First-principles data

Compound, Case, Theory, Remark, Largest C-H bond length inside the adsorbate [Å], Largest Ta-Cl bond length inside the adsorbate [Å]
Ta(CH3)3Cl2 adsorbed on the Si-terminated TaSi2(10-12) surface pre-covered by 17.7 Ta nm⁻², A = 1.53 nm², rev-vdW-DF2, the surface itself rearranges; it may split as it lands; the layer has a lower arrangement that the search missed, 1.19, 2.57